Computed values

simple cubic Sb, (110) slab, terminated by a half layer of Sb, with Sb beneath
functional: r2SCAN+rVV10
Δz of surface Sb (positive away from the slab center): -0.17 angstrom

C₂MoTi₂ (#12), (20-1) slab, Mo-terminated, with Ti₂C₂ beneath
functional: r²SCAN
Δz of surface Mo (positive away from the slab center): -0.61 angstrom

Hf₆InN (#148), (10-11) slab, terminated by a half layer of In, with Hf beneath
functional: r²SCAN
Δz of surface In (positive away from the slab center): -0.17 angstrom

Al₂Ce₃I₂ (#12), (001) slab, I-terminated, with I and Ce beneath
functional: r2SCAN+rVV10
Δz of surface I (positive away from the slab center): -0.13 angstrom

CCdN₂ (#166), (11-20) slab, CCdN2-terminated, with CCdN2 beneath
functional: r²SCAN
Δz of surface N (positive away from the slab center): -0.04 angstrom
Δz of surface Cd (positive away from the slab center): -0.16 angstrom
Δz of surface C (positive away from the slab center): -0.02 angstrom

Ga₄Sb₂SeSn (#121), (110) slab, terminated by a half layer of Ga₂Sb₂, with Ga₂SnSe beneath
functional: r2SCAN+rVV10
Δz of surface Ga (positive away from the slab center): -0.80 angstrom
Δz of surface Sb (positive away from the slab center): -0.27 angstrom

Cr₂O₁₂S₃ (#148), (0001) slab, Cr-terminated, with 3 O beneath
functional: r2SCAN+U
Δz of surface Cr (positive away from the slab center): -0.73 angstrom

Ca₂GePd₆ (#12), (001) slab, terminated by 3 Pd, with Ca beneath
functional: r²SCAN
Δz of surface Pd (positive away from the slab center): -0.04 angstrom

CeP₂Rh₂ (#129), (001) slab, terminated by a half layer of P, with Rh beneath
functional: r²SCAN
Δz of surface P (positive away from the slab center): -0.31 angstrom

ordered SrTe₀.₇₅Se₀.₂₅ (#13), (010) slab, Sr₂Te₂-terminated, with Sr₂TeSe beneath
functional: r2SCAN+rVV10
Δz of surface Sr (positive away from the slab center): -0.18 angstrom
Δz of surface Te (positive away from the slab center): 0.06 angstrom

Co₄Fe₃Ge₂ (#164), (01-13) slab, Co4Fe3Ge2-terminated, with Co4Fe3Ge2 beneath
functional: r²SCAN
Δz of surface Co (positive away from the slab center): -0.09 angstrom
Δz of surface Fe (positive away from the slab center): -0.03 angstrom
Δz of surface Ge (positive away from the slab center): 0.15 angstrom

Al₄Fe₃Ni (#123), (104) slab, Al4Fe3Ni-terminated, with Al4Fe3Ni beneath
functional: r²SCAN
Δz of surface Fe (positive away from the slab center): -0.16 angstrom
Δz of surface Ni (positive away from the slab center): 0.04 angstrom

T-CuLa₂O₄ (#139), (103) slab, terminated by a half layer of O, with O and La beneath
functional: r²SCAN
Δz of surface O (positive away from the slab center): -0.11 angstrom

C₂₆H₂₄MnN₆O₂S₂ (#2), (001) slab, terminated by a half layer of Mn, with H, CN, N, C, C₂H and HN beneath
functional: r2SCAN+rVV10
Δz of surface Mn (positive away from the slab center): -1.01 angstrom

Ca₅Zn₄ (#12), (001) slab, terminated by a half layer of Ca, with CaZn beneath
functional: r²SCAN
Δz of surface Ca (positive away from the slab center): 0.18 angstrom

ferruccite (BF₄Na), (100) slab, F-terminated, with NaBF₂ beneath
functional: r²SCAN
Δz of surface F (positive away from the slab center): -0.06 angstrom

B₄MoPu (#55), (100) slab, terminated by B (out of PuMoB₂), with B, PuMoB (out of PuMoB₂) and B beneath
functional: r²SCAN
Δz of surface B (positive away from the slab center): -0.33 angstrom

CrB-type SiZr, (010) slab, Zr-terminated, with Si beneath
functional: r²SCAN
Δz of surface Zr (positive away from the slab center): -0.18 angstrom

LiN₄ReSr₂ (#11), (10-1) slab, Li-terminated, with Sr beneath
functional: r²SCAN
Δz of surface Li (positive away from the slab center): -0.29 angstrom

MoTe2O7 (P21/c), (010) surface, ending in O over O, Te, O and MoO
functional: r²SCAN
Δz of surface O (positive away from the slab center): 0.13 angstrom

Ga₂O₆VZn (#15), (110) slab, O-terminated, with O and V beneath
functional: r2SCAN+U
Δz of surface O (positive away from the slab center): -0.06 angstrom

hcp Ag (#194), (0001) slab, Ag-terminated, with Ag beneath
functional: r²SCAN
Δz of surface Ag (positive away from the slab center): -0.03 angstrom

AlLa₃S₇Zn (#173), (10-10) slab, terminated by a half layer of Zn, with S beneath
functional: r²SCAN
Δz of surface Zn (positive away from the slab center): -0.69 angstrom

stillwellite-type BO₅PPb, (10-10) slab, O-terminated, with O and PbP beneath
functional: r²SCAN
Δz of surface O (positive away from the slab center): 0.09 angstrom